CuOsF7 [Imma, no. 74] by DFT-r2SCAN -> DOS effective mass m_d* of the conduction band 7.6 m_0, effective density of states in the conduction band at room temperature 5.3e+20 per cm³, energy offset of the next same-spin conduction band 0.48 eV, hole mass 5.2 m_0, valence band DOS mass 7.1 m_0, N_v at room temperature 4.8e+20 per cm³
Na2LiSrBr5 [Cmc21] by r2SCAN+rVV10 -> energy spacing of the two uppermost valence bands 0.00 eV
NaIn3S5 [Pbam, no. 55] by DFT-r2SCAN -> Pugh's ductility index (B/G) 2.08, longitudinal speed of sound 4.56 km/s, v_t 2.47 km/s, Debye-averaged speed of sound 2.76 km/s, θ_Debye 295 K, theoretical minimum κ_L 0.68 W m⁻¹ K⁻¹
ScGeTe [P4/nmm, no. 129] by DFT-r2SCAN -> reflectance at 450 nm 45 %, reflectance at 550 nm 41 %, reflectance at 633 nm 40 %, reflectance at 650 nm 41 %
Sr2Ag(PO4)2 [C2/m, no. 12] by DFT-r2SCAN -> Pugh's ductility index (B/G) 2.74, longitudinal speed of sound 5.03 km/s, v_t 2.49 km/s, Debye-averaged speed of sound 2.80 km/s, θ_Debye 339 K, theoretical minimum κ_L 0.92 W m⁻¹ K⁻¹
AgCuZrSe3 [Cmcm, no. 63] by r2SCAN+SOC -> valence-band spin splitting Δ_v 0.00 meV, linear-in-k valence-band spin-splitting parameter 0.00 eV Å, spin splitting of the conduction band 0.00 meV, spin-splitting strength α in the conduction band 0.00 eV Å
ZnGaAl [Amm2] by DFT-r2SCAN -> electronic DOS at the Fermi energy 0.33 per eV per atom
C6H15BrN2O4 [P2_1, no. 4] by r2SCAN+rVV10 -> calculated energy gap 5.43 eV
Rb2AuBr [Cmcm] by r2SCAN+rVV10 shifted to the HSE06 gap -> refractive index along the a axis at 589 nm 2.27, refractive index n_b at 589 nm 2.42, refractive index along the c axis at 589 nm 2.69
Sr2InN [P2_1/m, no. 11] by r2SCAN+rVV10 -> mean Sr Bader volume 20.9 Å³, mean In Bader volume 45.5 Å³, mean N Bader volume 21.3 Å³
Ba3SrS4 [P4/mmm] by r2SCAN+rVV10 -> average volume per atom 31.4 Å³/atom
Au4In2Bi3 [C2/m, no. 12] by r2SCAN+rVV10 -> 5d orbital population per Au atom (occupied states) 9.6, normalized first moment of the occupied Au 5d projected density of states about E_F -4.87 eV, 5s orbital population per In atom (occupied states) 1.4, normalized first moment of the occupied In 5s projected density of states about E_F -5.48 eV, 5p orbital population per In atom (occupied states) 2.0, normalized first moment of the occupied In 5p projected density of states about E_F -3.72 eV